{"formula": "adsorbate-free β-Si3N4(0001)", "case": "etch step *NH + HF(g) → F (on 1 Si) + *NH-H (HF splitting its H-F bond; once the site has reacted with 1 HF), simulation box with 1.50 nm² in-plane area", "xc": "r2SCAN+rVV10", "remark": "the surface is metastable, as it has a lower form", "zero-point correction to the adsorption energy before reaction [eV]": 0.06, "zero-point correction to the reaction energy (from the separated reactants to the product) [eV]": 0.18}
{"formula": "(111)-oriented silver with a clean surface", "case": "etch step SF6(g) → 3 F (each on 2 Ag) + SF3 (near the surface, with no covalent bond to it), where the SF3 is held as a cation (SF6 breaking its S-F bond), periodic surface cell, 1.15 nm² in area", "xc": "r2SCAN+rVV10", "zero-point correction to the adsorption energy before reaction [eV]": 0, "zero-point correction to the reaction energy (from the separated reactants to the product) [eV]": -0.19}
{"formula": "bare NiO(100)", "case": "ligand transfer O* + SOCl2 → O-SOCl* + Cl*, which hands Cl to a top Ni atom (originally bonded to 5 O), 1.38 nm² cell", "xc": "r2SCAN+rVV10", "remark": "a surface atom is also pulled from its site", "zero-point correction to the adsorption energy before reaction [eV]": 0.04}
{"formula": "α-cristobalite SiO2(101) with single silanols (one OH per surface Si) at 4.9 per nm²", "case": "reaction O-SiH2(NHtBu)* + H2O → O-SiH2(OH)* + tBuNH2 (co-reactant's ligand exchange; following O-H* + SiH2(NHtBu)2 → O-SiH2(NHtBu)* + tBuNH2; the grafted Si is bonded to one O of the surface), slab model with a 1.63 nm² lateral cell", "xc": "r2SCAN+rVV10", "zero-point correction to the adsorption energy before reaction [eV]": 0.10, "zero-point correction to the reaction energy (from the separated reactants to the separated products) [eV]": 0.12}
{"formula": "bare (10-10)-oriented AlN substrate", "case": "etch step *AlCl + HCl(g) → *AlCl-Cl + H (on 1 N) (HCl splitting its H-Cl bond; once the site has reacted with 1 HCl), simulation box with 0.93 nm² in-plane area", "xc": "r2SCAN+rVV10", "zero-point correction to the adsorption energy before reaction [eV]": 0.03}
{"formula": "fluorinated monoclinic HfO2(-111), with 18.3 F per nm²", "case": "ligand transfer F* + TiCl4 → Cl* + TiFCl3, which hands Cl to a top Hf atom (originally bonded to 5 F and 3 O), 1.31 nm² cell", "xc": "r2SCAN+rVV10", "remark": "the starting site has a lower form; the surface is metastable, as it has a lower form", "zero-point correction to the adsorption energy before reaction [eV]": 0.03}
{"formula": "Si(100)-(2×1), with one H on each dimer atom", "case": "etch step (*Si)2(*SiH)GeH + H2O2(g) → (*Si)2GeH(OH) + *SiH(OH) (H2O2 breaking the Ge-Si dimer bond; Ge in place of the reacting Si atom), 1.18 nm² cell", "xc": "r2SCAN+rVV10", "zero-point correction to the adsorption energy before reaction [eV]": 0.03, "zero-point correction to the reaction energy (from the separated reactants to the product) [eV]": 0.06}
{"formula": "amorphous Al2O3 with an unpassivated surface", "case": "ligand transfer O* + SiF4 → O-SiF3* + F*, which hands F to a top Al atom (originally bonded to 3 O), periodic surface cell, 1.11 nm² in area", "xc": "r2SCAN+rVV10", "remark": "one patch of a glass that a learned potential made", "zero-point correction to the adsorption energy before reaction [eV]": 0.04, "zero-point correction to the reaction energy (from the separated reactants to the product) [eV]": 0.03}